{"compound": "Sb2PoSe2", "space_group": "R3m, rhombohedral", "method": "r2SCAN+rVV10", "mean Bader charge on antimony atoms [e]": 0.77, "mean Bader charge on polonium atoms [e]": -0.10, "mean Bader charge on selenium atoms [e]": -0.72}
{"compound": "LaRhPtIn", "space_group": "P-6m2", "method": "r2SCAN", "ρ × λ (worst axis) [×10⁻¹⁶ Ω m²]": 22.4}
{"compound": "Cd4Be3Si3O12Se", "space_group": "P-43n", "method": "r2SCAN", "ΔE(VB1–VB2) [eV]": 0.00}
{"compound": "Fe6CoPt", "space_group": "R-3m, rhombohedral", "method": "r2SCAN", "per-atom electron population of the occupied Fe(3d) states": 6.7, "centre of gravity of the occupied Fe 3d states with respect to the Fermi energy [eV]": -2.76, "per-atom electron population of the occupied Co(3d) states": 7.8, "centre of gravity of the occupied Co 3d states with respect to the Fermi energy [eV]": -2.76, "per-atom electron population of the occupied Pt(5d) states": 9.0, "centre of gravity of the occupied Pt 5d states with respect to the Fermi energy [eV]": -4.50}
{"compound": "BaRh2GaSn", "space_group": "I4mm", "method": "r2SCAN", "volume per atom [Å³/atom]": 22.7}
{"compound": "Ba5Ga3", "space_group": "I4/mcm", "method": "r2SCAN", "formation energy [eV atom⁻¹]": -0.35}
{"compound": "SrLaReN4", "space_group": "P21/m, monoclinic", "method": "r2SCAN", "La quadrupolar coupling magnitude [MHz]": 62.7, "La NQR frequency ν_NQR (highest line) [MHz]": 12.0, "electric field gradient (EFG) V_zz at rhenium nuclei [×10²¹ V/m²]": -15.8, "η of the EFG at Re": 0.04, "Re quadrupolar coupling magnitude [MHz]": 742, "Re NQR frequency ν_NQR (highest line) [MHz]": 223}
{"compound": "Ca2Cu3P4", "space_group": "Ibam", "method": "r2SCAN", "electric field gradient (EFG) V_zz at calcium nuclei [×10²¹ V/m²]": -0.22, "η of the EFG at Ca": 0.74, "Ca quadrupolar coupling magnitude [MHz]": 0.215, "Ca NQR frequency ν_NQR (highest line) [MHz]": 0.043, "electric field gradient (EFG) V_zz at phosphorus nuclei [×10²¹ V/m²]": 8.13, "η of the EFG at P": 0.22}
{"compound": "Hf3Rh2C2", "space_group": "I4/mmm, tetragonal", "method": "r2SCAN", "colour parameter L*": 74, "redness (a*)": 1, "color parameter b*": 7, "metric chroma C*_ab": 7}
{"compound": "TiNb2AlB8", "space_group": "P6/mmm", "method": "r2SCAN", "orbital-resolved DOS at E_F for Ti 3d (eV⁻¹ per Ti atom)": 0.59, "orbital-resolved DOS at E_F for Nb 4d (eV⁻¹ per Nb atom)": 0.62, "orbital-resolved DOS at E_F for Al 3p (eV⁻¹ per Al atom)": 0.023, "orbital-resolved DOS at E_F for B 2p (eV⁻¹ per B atom)": 0.071}
{"compound": "KLiBe2As2", "space_group": "P-3m1, trigonal", "method": "HSE06", "theoretical minimum direct band gap [eV]": 2.25, "theoretical E_g^SOC [eV]": 1.86}
{"compound": "Sr2AlZrS5", "space_group": "Cmc21", "method": "r2SCAN", "Zr quadrupolar coupling magnitude [MHz]": 12.7, "Zr NQR frequency ν_NQR (highest line) [MHz]": 3.77}